heavily Ge-doped AlN (P6₃mc) at a doping level of 6.7×10²⁰ cm⁻³ (1.39% of Al replaced), periodic neutral impurities, r2SCAN lattice of the undoped host, spin-orbit coupling neglected / r2SCAN meta-GGA (remark: not checked against measurements) / mean energy of the majority-spin Ge p level in the conduction band (above the valence band edge) 5.67 eV / bottom of the majority-spin Ge p level in the conduction band (above the valence band edge) 5.60 eV / top of the majority-spin Ge p level in the conduction band (above the valence band edge) 5.73 eV / filling of the majority-spin Ge p level in the conduction band 0.0 % / share on Ge of the majority-spin Ge p level in the conduction band 28 %